Computed values

compound; symmetry; theory; remark; formation enthalpy [eV/atom]
orthorhombic Cd2OSe; Cmc21; r2SCAN+D3(BJ)-ATM; doubtful: it includes the strain energy of another functional's geometry; -0.9
monoclinic Ta2PtS6; C2/m; DFT (r2SCAN); doubtful: it includes the strain energy of another functional's geometry; -1.0
tetragonal IrRu2Hf3; P4/mmm; DFT (r2SCAN); -; -0.9
Sc3AgIn2; P-3m1; r2SCAN+rVV10; -; -0.5